compound & system & method & remark & ΔE_seg(L6→L2), negative for favourable segregation [eV] & segregation energy from layer 6 to layer 4, negative if favorable [eV] \\
\hline
H-covered 4H-SiC(0001) & neutral B atom on C's site, 0.98 nm² cell & r2SCAN+rVV10 & this method missed its lab check & -0.06 & 0.04 \\
clean (101̄0) face of AlN & neutral Be atom on Al's site, 1.23 nm² slab cell & rev-vdW-DF2//r2SCAN+rVV10 & r2SCAN+rVV10 missed its lab check; a carrier lies partly on the slab's underside; includes a rearrangement of the surface; may include the trapping of the dopant's carrier & -0.35 & -0.09 \\